vdW-DF-C09 gives O8Si3Sn (P1, triclinic) a CBM effective mass of 1.36 m₀.
r2SCAN predicts that the francium copper bromide Fr4CuBr3 (Cmmm, orthorhombic) has a CBM effective mass of 0.55 m₀.
v2-sregTM gives BSi2P (I-42d) (remark: doubtful) a CBM effective mass of 0.30 m₀.
mTASK predicts that Al3As2Sb (P3m1) has a CBM effective mass of 0.32 m₀.
r2SCAN gives Al2GeMgN4 (I-42m, tetragonal) a CBM effective mass of 0.33 m₀.
MS0 predicts that the zinc hafnium nitride ZnHfN2 (I-42d, tetragonal) has a CBM effective mass of 0.63 m₀.
r2SCAN predicts that AsBe2Na2Sb (P-3m1, trigonal) (2 + 2 superlattice) has a CBM effective mass of 0.52 m₀.
r2SCAN+D3(BJ)-ATM gives Br2CdClNa (P2_1/m, monoclinic) a CBM effective mass of 0.38 m₀.
r2SCAN+D3(BJ) predicts that Mo3SSe4Te (Cm, monoclinic) (remark: doubtful) has a CBM effective mass of 0.66 m₀.
HISS predicts that HgMn3S2Te2 (Cm, monoclinic) has a CBM effective mass of 0.21 m₀.
AK13 predicts that the cesium rubidium thallium chloride CsRb2TlCl4 (P2/m, monoclinic) (remark: doubtful) has a CBM effective mass of 1.89 m₀.
WC gives the magnesium lead tin selenide Mg2PbSnSe4 (P2/m, monoclinic) (remark: doubtful) a CBM effective mass of 0.23 m₀.
PBEsol gives the strontium lanthanum yttrium fluoride SrLaYF8 (C2, monoclinic) (remark: doubtful: two programs disagree under PBEsol) a CBM effective mass of 4.12 m₀.
PBEsol gives Sc3Y2GaN6 (P-6m2) a CBM effective mass of 0.49 m₀.
LDA predicts that the hafnium platinum oxide HfPt2O6 (P-31m, trigonal) (remark: doubtful) has a CBM effective mass of 0.79 m₀.
TASK gives the beryllium cadmium tin arsenide BeCdSn2As4 (I-4, tetragonal) a CBM effective mass of 0.08 m₀.